Calculated properties

interstitial H near the interface of amorphous Al2O3 on ZnO(11-20), 0.8 Å into ZnO from interface 1, bonded to 1 O in charge state +1 and to 2 Zn in charge state -1 by TASK (remark: one site in one model; one charge is only metastable; not converged with the cell's size; its depth differs with its charge; the same calculation in HSE06 missed its lab check) => +1/0 CTL relative to the ZnO VBM 4.35 eV, +1/-1 CTL relative to the ZnO VBM 2.29 eV
an antiparallel bilayer of GaSe-type InTe in AbbA CbbC stacking, sites lettered from the bottom, anions in capitals by rev-vdW-DF2 (remark: not checked against measurements) => Ev vs. top-surface vacuum level -5.208 eV, CB edge position vs. top vacuum level -4.345 eV
zinc blende AlP, substitutional Ba impurity at the Al site by r²SCAN => Q_Bader(Ba), q = +3 1.40 e, Q_Bader(Ba), q = +1 1.29 e, Q_Bader(Ba), q = 0 1.26 e, Q_Bader(Ba), q = -1 1.23 e
monoclinic ZrO2, substitutional Ta impurity at the Zr site, total spin moment of 0 μB in the +1 charge state and 1 μB in the 0 charge state by HISS => total mass-weighted distortion ΔQ (+1/0) 1.21 amu^½ Å, largest shift in atomic position between the relaxed +1 and 0 charge states 0.11 Å
2H-MoS2 (space group #194), substitutional Re impurity at the Mo site, total spin moment of 0 μB in the +1 charge state and 1 μB in the 0 charge state by HISS (remark: the carrier changes its orbital on the way; such barriers missed their lab check, and real ones can be far lower) => Marcus barrier for electron capture in charge state +1 0.04 eV, ΔEb for hole capture, q = 0 (classical, from potential energy curves along the configuration coordinate) 0.37 eV, hole capture barrier from Marcus theory (initial charge state 0) 0.48 eV
(2×1)-reconstructed Si(100) surface with one H per dimer atom, to which 3.4 HF per nm² are then added, recoil ejection of F from the surface, kick along the outward normal to the F atom, which has 1 F-Si bond to the surface and is outermost, 1.18 nm² cell at 0 K, one trajectory after a recoil of 5.929 eV, the departing fragment being the kicked atoms with any ligands that hung on them, less any that have broken away by r²SCAN molecular dynamics (remark: may be off, as the trajectory didn't conserve energy well) => kinetic energy of the departing fragment along the surface normal at t = 7.23 fs 4.52 eV, kinetic energy of the departing fragment along the surface normal at t = 15.85 fs 2.44 eV, kinetic energy of the departing fragment along the surface normal at t = 29.35 fs 0.49 eV, kinetic energy of the departing fragment along the surface normal at t = 113.35 fs 0.57 eV
a-SiOCN containing 11 at.% H (Si40O40N18C10H14 cell), reaction Si-N + H2S → Si-SH + H-N of one molecule with one Si-N bond, one bond of length 1.75 Å, chosen for low product energy, between the attacked Si (bound to 2 O and 2 N) and the departing N (bound to 3 Si, at 125° and 126° to the bond) by rev-vdW-DF2 on r²SCAN+rVV10 geometries (remark: the same calculation in r2SCAN+rVV10 missed its lab check on reaction energies; the glass is a bond-switching model) => ΔE_rxn (vs. free molecule + empty glass, negative = favourable) -0.58 eV
one Ca adatom on free-standing monolayer h-BN with a Stone-Wales defect, deposited from above, final relaxed position by r²SCAN+rVV10 (remark: this method missed its lab check; the atom heals the defect) => z coordinate relative to the sheet's mid-plane 2.18 Å
SiFI2* → SiI2* + F* on the Ni/Si-terminated NiSi(010) surface (lattice parameters b < a < c) by harmonic transition-state theory on optB88-vdW//rev-vdW-DF2 (remark: the same calculation in rev-vdW-DF2 missed its lab check on barriers; further bonds break past the saddle) => log10 of the forward rate constant in s⁻¹ at 200 °C 7.5, log10 of the forward rate constant in s⁻¹ at 300 °C 8.4, log10 of the forward rate constant in s⁻¹ at 400 °C 9.0, 300 °C reverse rate constant per site at unit coverages, log10(k/s⁻¹) 2.5
PtAl2 (space group #225), Sb diffusing by the vacancy mechanism, at an Al lattice site with a paired Al vacancy, rich limits bounded by the pure elements or by spontaneously forming vacancies, no competing compounds included by r²SCAN (remark: this method missed its lab check; diffusion in real samples may be far faster) => diffusion activation energy at the equilibrium vacancy concentration under Pt-rich conditions 2.08 eV, diffusion activation energy at the equilibrium vacancy concentration under Al-rich conditions 3.53 eV
NH2NH on Pt(111) by rev-vdW-DF2 => nearest-neighbour N_ads–Pt_surf distance 2.09 Å, N–H bond distance in the adsorbate 1.03 Å, length of the N–N bond in the adsorbed state 1.45 Å
tetragonal SrTiO3, substitutional Os impurity at the Ti site, charge +2, spin 1, about C1 symmetry, nucleus: O with 1 Os at 1.88 Å, 1 Ti at 2.12 Å and 2 Sr at 2.71 to 2.79 Å, 1.88 Å from the atom with the most spin, mean of 2 alike by PBEsol on HSE06 geometries (remark: some of the distortion may be the host's own) => ¹⁷O isotropic hyperfine coupling constant -0.54 MHz, A_dip(¹⁷O) (A∥ = A_iso + 2A_dip) -7.78 MHz, N↑ − N↓ in the atom's Voronoi cell 0.098 electrons
hydroxylated alpha-Al2O3(0001) (15.3 bridging OH/nm²), recoil ejection of H from the surface, 1.37 nm² slab at 0 K, outermost H with 1 bond to substrate O, launched at 5.321 eV along the outward normal, single run by r²SCAN molecular dynamics => height gained by the hydrogen atom after 1.87 fs 0.53 Å, height gained by the hydrogen atom after 4.96 fs 1.03 Å, height gained by the hydrogen atom after 10.49 fs 1.52 Å, height gained by the hydrogen atom after 17.9 fs 2.01 Å, height gained by the hydrogen atom after 26.05 fs 2.51 Å
interstitial chlorine in amorphous indium gallium zinc oxide (In:Ga:Zn = 2:3:1), average over sites, Fermi energy at the conduction band bottom, with respect to ½Cl2 by HISS (remark: a learned potential made the glass; not checked against measurements) => formation energy in charge state -1 -1.25 eV
Pb (110) surface (space group #225), 15.9 Å thick slab, relaxed (1×1) surface, cleaved between atomic layers 1.77 Å apart, Pb atom 1.43 Å below the topmost atom by r²SCAN => outward displacement from the ideal bulk position 0.01 Å, displacement parallel to the surface from the ideal bulk site 0.00 Å, partial charge from Bader analysis -0.03 e, nearest-neighbor Pb-Pb distance 3.376 Å
bare Rh(111) surface, C atom (in CH3; bonded to 3 H, and to Rh of the surface) of the adsorbed product of the step SiMe3* → SiMe2* + Me* (earlier: SiMe3(NMe2) dissociates at its bond to NMe2), adsorbed at a surface density of 1.01 × 10¹⁴ per cm² by RPBE ΔSCF on r²SCAN+rVV10 geometries (remark: its lab check passed, but had no case like this; the product may have lower forms) => EB(C 1s) (EF = 0, calibrated to one experimental line) 282.92 eV
NH3 adsorbed on the (0001) surface of ruthenium precovered with 1.3 hfac per nm², 1.59 nm² cell, hfac: hexafluoroacetylacetonate by r²SCAN+rVV10//rev-vdW-DF2 (remark: the same calculation in rev-vdW-DF2 missed its lab check on clean surfaces; the clean surface's cell may differ in width) => E_ads − E_ads(clean surface), positive if weaker -0.46 eV
aminated monoclinic HfO2(001) covered with bridging NH2 (3.8 per nm²) and bridging OH (3.8 per nm²), band of the bend of NH bonded to two Hf and Mo (the lower in wavenumber of 2 such; one mode per cell) at the reacting site after the step N-H* + MoO2Cl2 → N-MoO2Cl* + HCl, cell area 1.1 nm² by r²SCAN+rVV10 (remark: not checked against measurements; the product may have lower forms) => surface-normal component of the infrared intensity per cell 0.1 km/mol
antipolar orthorhombic (Pbca) Hf0.5Zr0.5O2 with Y on 12.5% of the cation sites and F on 6.25% of the anion sites, stress-free, one quasi-random Hf14Zr14Y4O60F4 cell by GGA-PBEsol (remark: not checked against measurements) => pseudocubic short-axis length 5.050 Å, intermediate-length cell edge in the pseudocubic setting 5.112 Å, max(apc, bpc, cpc) 5.260 Å
amorphous InGaZnO_x (In/Ga/Zn molar ratio 3/2/1), In atom (bonded to 6 O; 2.74 Å from the defect) at an O vacancy holding two H (charge +2; as one H on metal and a hydroxyl; the missing O was bonded to 3 In and 1 Ga; nearest metals In at 2.1 Å, In at 2.2 Å, Ga at 2.4 Å, In at 2.4 Å and Ga at 3.7 Å) by r²SCAN (remark: such values missed their lab check, which had only other elements; a learned potential made the glass) => ¹¹⁵In C_Q 170 MHz, η (EFG) 0.85
SiO2 on (11-20) 4H-SiC, Si atom (bonded to 2 O at 1.64 Å, 1 C at 2.01 Å and 1 Si at 2.48 Å; 1.6 Å from the defect's centre; 1.3 Å into the amorphous SiO2 from the interface) at an O vacancy (charge 0; 1.7 Å into the amorphous SiO2 from the interface) in a stack by r²SCAN ΔSCF on HSE06 geometries (remark: atoms' shifts narrowly missed their lab check; one small model of the interface; the frozen core made Si's shifts 12% too large in test molecules) => defect-induced shift in the Si 2p binding energy of the same atom -0.83 eV
bare TiN(100) surface, C atom (in C2H6In; bonded to 3 H and In; one of 2 alike) of the adsorbed product of the step InMe3 → InMe2* + Me*, adsorbed at a surface density of 0.86 × 10¹⁴ per cm² by RPBE ΔSCF on r²SCAN+rVV10 geometries (remark: its lab check passed, but had no case like this; the product may have lower forms) => EB(C 1s) (EF = 0, calibrated to one experimental line) 283.75 eV
MgZn7Se8 (space group #216), substitutional H impurity at the Se site, ordered-alloy host, Wyckoff position 16e, coordinated by 3 Zn and 1 Mg (mean bond length 2.47 Å), growth limit most favourable to the defect, Δμ(H) = -0.71 eV, Δμ(Se) = -1.7 eV vs. the elemental phases by r²SCAN with HSE06 band edges (remark: not checked against measurements) => energy of formation for net charge +1 with the electron chemical potential at the VBM 0.59 eV, energy of formation for net charge 0 with the electron chemical potential at the VBM 3.01 eV, energy of formation for net charge -1 with the electron chemical potential at the VBM 4.63 eV, energy of defect formation with the Fermi level at the gap centre 1.84 eV
4H-SiC (space group #186), N–S defect pair (N_C–S_C), 4H, Q = +1, C–Si bonds of 1.88–1.90 Å (4 bonds) at one C site and 1.89 Å (4 bonds) at the other by r²SCAN => Bader charge on a single Si atom at 3.6 Å from the defect centre 2.71 e, average Bader charge of 2 C atoms 4.0 Å from the defect center -2.73 e, Bader charge on a single C atom at 4.1 Å from the defect centre -2.73 e, Bader charge on a single Si atom at 4.4 Å from the defect centre 2.74 e, Bader charge on a single C atom at 4.5 Å from the defect centre -2.69 e
bare RuAl(110), ordered monolayer of the phosphonic acid C7H9O3P (R-PO(OH)2 → RPO3H* + ½ H2, R = benzyl), 3.19 molecules per nm², 2 per cell by r²SCAN+rVV10 on rev-vdW-DF2 geometries (remark: not checked against measurements; r2SCAN+rVV10's magnetism here may be an artefact) => average reaction energy per adsorbate (uncoated surface and gas as reference, negative = favourable) -2.50 eV, substrate work function before coating 4.82 eV
amorphous Ga-Zn-O with Ga:Zn = 1:2, O atom (neighbours Ga at 1.89 Å (which has 3 O), Zn at 1.91 Å (4 O), Zn at 2.01 Å (4 O); 3.41 Å from the defect) at an O vacancy holding one H (charge -1; as H on metal; the missing O was bonded to 1 Ga and 3 Zn; nearest metals Ga at 1.7 Å, Zn at 1.9 Å, Zn at 2.1 Å, Zn at 2.3 Å and Ga at 3.5 Å) by r²SCAN (remark: not checked against measurements; a learned potential made the glass; metals trap two of the electrons, and in HSE06 such forms are almost never as stable as charge +1; without the cell's charged background, about 0.2 eV higher per unit of positive charge; with the core hole its sign may differ) => initial-state O 1s core-level shift (CLS) from the mean O binding energy in the defect-free film -0.48 eV, O 1s BE shift (initial state only, same atom, defective minus pristine) -0.58 eV
cubic In2O3, substitutional Te impurity at the O site, N↑ − N↓ equivalent to 1 μB at q = +3 and 0 μB at q = +2, higher-lying local minimum at q = +3 by HSE06 + one-dimensional multiphonon theory (remark: it has rearranged away from the named sites; one charge is never the lowest (negative U); one vibration describes it poorly; other routes probably dominate; such values missed their lab check badly, and real capture can be far faster) => electron capture cross section by direct multiphonon emission at 300 K for the defect in charge state +3 9.3e-17 cm², electron capture cross section by direct multiphonon emission at 150 K for the defect in charge state +3 4.3e-17 cm², electron capture cross section by direct multiphonon emission at 450 K for the defect in charge state +3 2e-16 cm², Cn (300 K, direct multiphonon capture, defect charge q = +3 before capture) 2.3e-09 cm³/s, Ea of the electron capture cross section around 300 K, defect initially in charge state +3 0.04 eV
first transition state for Ga–N bond cleavage in GaF2(H2O)-NHGa(OH)2(H2O) (GaN cluster model) by HF in water, 3 further explicit waters, etchant at 1 mol/L, a path on which the metal first binds the new group; at this point: Ga-F forms and H transfer by B3LYP-D4/C-PCM => Ga–N distance to the leaving group 1.959 Å, abs(ν_imag) 111 cm⁻¹, length of the forming Ga–F bond 2.696 Å, ∠(incoming group···central atom–leaving group) 77 deg
bare (110) surface of GaSb, etch step XeF2(g) → 2 F (each on 1 Ga) + Xe (near the surface, with no covalent bond to it) (XeF2 breaking its Xe-F bond), 1.58 nm² surface cell by HSE06-D3(BJ)//r²SCAN+rVV10 (remark: its k-points omit Γ, so the gap may be too wide) => theoretical electronic band gap of the thin slab prior to the step, with surface states included 1.67 eV, E_HOMO (slab, before reaction, vs. vacuum) -5.24 eV, slab conduction band minimum (CBM) including surface states, relative to vacuum, before reaction -3.57 eV, theoretical thin-slab band gap including surface states with the products adsorbed 0.61 eV
SrF2 (space group Fm-3m), fluorite-type structure, in tension along [100], other stresses relaxed by r²SCAN (remark: past the first instability in r2SCAN) => elastic strain energy per atom under a tensile strain of 17.5% 147.0 meV/atom, elastic strain energy per atom under a tensile strain of 20% 190.8 meV/atom, elastic strain energy per atom under a tensile strain of 22.5% 239.9 meV/atom, elastic strain energy per atom under a tensile strain of 25% 294.0 meV/atom, elastic strain energy per atom under a tensile strain of 27.5% 352.9 meV/atom, elastic strain energy per atom under a tensile strain of 30% 416.2 meV/atom
antipolar orthorhombic (Pbca) ZrO2 with Sc on 6.25% of the cation sites, compensating vacancies on 1.56% of the O sites and uncompensated vacancies on 3.12% of the O sites, stress-free, one quasi-random Zr30Sc2O61 cell by r²SCAN+rVV10 (remark: not checked against measurements) => energy relative to the polar o-phase (Pca2_1) -10.5 meV per formula unit
amorphous In-Ga-O with In:Ga = 1:1, O atom (neighbours Ga at 1.84 Å (which has 4 O), Ga at 1.88 Å (3 O), In at 2.17 Å (6 O); 2.49 Å from the defect) at an O vacancy (charge 0; the missing O was bonded to 1 In and 2 Ga; nearest metals Ga at 1.5 Å, In at 1.6 Å, Ga at 2.6 Å, Ga at 3.3 Å and In at 3.4 Å), 1 eV broadening, energies calibrated against the measured ZnO peak by r²SCAN with half a core hole (remark: such values missed their lab check; a learned potential made the glass) => O K-edge XANES onset energy at σ = 0.25 Mb 532.16 eV, spectral centroid Ec of the oxygen K-edge absorption in the range 528 to 548 eV 539.12 eV, X-ray absorption peak energy Ep (O K edge, 1st of 2 peaks) 535.1 eV, O K-edge XAS peak position (peak 2 of 2) 539.1 eV